First-principles data

- amorphous In-Zn oxide (In:Zn = 1:3), O atom (bonded to 2 In and 2 Zn; 2.75 Å from the defect) at an O vacancy holding one H (charge -1; as H on metal; the missing O was bonded to 3 In and 1 Zn; nearest metals In at 1.7 Å, Zn at 2.0 Å, Zn at 2.2 Å, Zn at 2.7 Å and Zn at 3.0 Å): LAK on r2SCAN geometries (remark: such values missed their lab check; a learned potential made the glass; it may ionize in a larger cell; metals trap two of the electrons, and in HSE06 such forms are almost never as stable as charge +1; the sign means little, as η is near 1) quadrupole coupling C_Q of ¹⁷O 1.76 MHz
- amorphous In-Ga oxide (In:Ga = 1:1), O atom (bonded to 1 In and 2 Ga; 2.90 Å from the defect) at an O vacancy (charge +2; the missing O was bonded to 2 In and 1 Ga; nearest metals In at 2.1 Å, Ga at 2.5 Å, In at 2.6 Å, In at 3.2 Å and In at 3.3 Å): HSE06 on r2SCAN geometries (remark: such values missed their lab check; a learned potential made the glass; includes a lasting rearrangement of the glass) quadrupole coupling C_Q of ¹⁷O 5.76 MHz
- amorphous In-Ga-Zn-O (In:Ga:Zn = 1:1:2), O atom (bonded to 2 In and 1 Zn; 3.02 Å from the defect) at interstitial H (charge +1; as a hydroxyl; nearest metals Ga at 2.3 Å, Zn at 2.4 Å, Zn at 2.5 Å, Zn at 2.6 Å and In at 3.1 Å): HSE06 on r2SCAN geometries (remark: such values missed their lab check; a learned potential made the glass) quadrupole coupling C_Q of ¹⁷O 5.31 MHz
- amorphous In-Ga-Zn-O (In:Ga:Zn = 3:1:1), O atom (bonded to 3 In and 1 Ga; 3.01 Å from the defect) at an O vacancy holding one H (charge +1; as H on metal; the missing O was bonded to 3 In; nearest metals In at 2.0 Å, In at 2.1 Å, In at 2.2 Å, In at 3.2 Å and Ga at 3.6 Å): r2SCAN meta-GGA (remark: such values missed their lab check; a learned potential made the glass) quadrupole coupling C_Q of ¹⁷O -2.86 MHz, field-gradient asymmetry η 0.17